DFT results

compound, system, functional, B 2s character of the vertically ionized orbital [%], B 2p character of the vertically ionized orbital [%], r.m.s. radius of the orbital that loses an electron on vertical ionisation [angstrom]
gaseous B(OMe), name: methoxoboron, ωB97M-V//ωB97X-D3(BJ), 67, 22, 1.2
gaseous B(OH), name: hydroxoboron, ωB97M-V//ωB97X-D3(BJ), 69, 20, 1.2